HfVSi2 (Pmmm, #47) was studied in PET-MAD-S 1.6 (machine-learned potential), where its volume equals 15 Å³/atom.
Ga6AlN3As4 (R3m, #160) was studied in PBE+D3, where its volume equals 18 Å³/atom.